Calculated properties

compound	space group	system	theory	E<sub>vac</sub> − E<sub>VBM</sub> [eV]
monoclinic CuTeSeCl	P2<sub>1</sub>/c, No. 14	2D sheet, 3L	r²SCAN+D4	5.4
tetragonal CuAl<sub>2</sub>AsSe<sub>2</sub>	I-4m2, No. 119	(100) surface, 9.9 Å thin film	HSE12	4.9
orthorhombic YAlN<sub>2</sub>	Pna2<sub>1</sub>, No. 33	(100) surface, 11.9 Å thin film	r²SCAN+D3(BJ)	3.3
Ra2Si	Fm-3m	(110) surface, 11.4 Å film	HLE17	2.6
monoclinic Sr<sub>2</sub>ZnNBi	P2<sub>1</sub>/m, No. 11	(010) surface, 4.2 Å thin film	HISS	2.8
trigonal ordered Mg<sub>0.25</sub>Hg<sub>0.25</sub>Zn<sub>0.5</sub>Te	P3m1, No. 156	(11-20) surface, 11.0 Å thin film	r2SCAN	5.4
GaAl2N3	P31m	(10-10) surface, 14.1 Å film	EV93	5.3
Hg2Zn3Te5	R3m	(11-20) surface, 6.6 Å film	r2SCAN	5.3
triclinic BaVSn<sub>2</sub>F<sub>8</sub>	P-1, No. 2	(010) surface, 11.0 Å thin film	HISS	5.1
monoclinic ScCuSSe	C2/m, No. 12	(100) surface, 18.6 Å thin film	PBEsol	4.7
trigonal In<sub>2</sub>Ga<sub>2</sub>N<sub>3</sub>As	P3m1, No. 156	(11-20) surface, 7.1 Å thin film	r2SCAN	5.1
half-Heusler NaCdAs	-	(110) surface, 9.2 Å thin film	HISS	4.0